DFT results

MgMn(SeO4)2 [I-4m2] | r2SCAN+U | cv at 298 K: 0.607 J g⁻¹ K⁻¹
Ca2Ta2O7 (calcium pyrotantalate) [C2/m] | r2SCAN | cv at 298 K: 0.379 J g⁻¹ K⁻¹
PbTiO3 [P2/c] | r2SCAN | cv at 298 K: 0.327 J g⁻¹ K⁻¹
Ba5Se4S [Immm] | r2SCAN+rVV10 | cv at 298 K: 0.235 J g⁻¹ K⁻¹